Computed values

Compound	System	Functional	Remark	Result
amorphous InGa₃Zn₂O₈ capped with amorphous Al₂O₃	O atom (bonded to 3 Al at 1.80 to 2.01 Å; 5.1 Å from the defect's centre; 3.2 Å into the amorphous Al2O3 from the interface) at an O vacancy (charge +2; 1.2 Å into the amorphous Al2O3 from the interface) in a stack	HSE06 ΔSCF	atoms' shifts narrowly missed their lab check; one small model of the interface; includes a wider rearrangement of the stack; atoms move off their sites	defect-induced shift in the O 1s binding energy of the same atom 0.98 eV
reaction Ru(CH₃CH(CH₂)CH₃)Cl(CO)₃* → Ru(CH₃C(CH₂)CH₃)Cl(CO)₃* + H* on Al/Ru-terminated RuAl(110)	-	r2SCAN+rVV10//rev-vdW-DF2	the same calculation in rev-vdW-DF2 missed its lab check; a ligand is bound by another atom than usual; the slab's lower magnetic state isn't used	activation energy (E_a) relative to the adsorbed reactant state 1.21 eV